Computed values

Formula  Space group  System  Functional  Result
GaAlTe2 (gallium aluminum telluride)  Cm, no. 8  -  HSE06  calculated band gap 2.0 eV
FeTi4Sn3O16 (iron titanium tin oxide)  Cmmm, no. 65  -  r2SCAN+U  formation energy -2.5 eV per atom
Tb-Tc-Ga compound Tb2Tc3Ga  P6_3/mmc, no. 194  -  r2SCAN  shear modulus 48 GPa; Young's modulus 130 GPa
Bi12RhTa2ReO28  P1, no. 1  -  HSE06  volume 15 Å³ per atom
MnRhGe  Ima2  (231) surface  r2SCAN  surface energy 1.4 J/m²
AcAs (actinium arsenide)  Fm-3m, no. 225  -  r2SCAN  density 7.50 g/cm³; energy above competing phases -452 meV/atom; cohesive energy 4.98 eV/atom
ScTiN  F-43m  -  r2SCAN  magnetic moment 0.0 μB per atom
SrPb2NdAlTi3O12  C2/c  Sc on Ti's site  the study of a defect (r2SCAN, against HSE06's band edges)  defect's formation energy in mid-gap, under the growth that favours it 0.00 eV